Simulation summary

r²SCAN+D3(BJ) predicts that trigonal Pt2Hf2S3Se5 (P3m1) (under 8 GPa) has a relative volume variation of -13.07 %.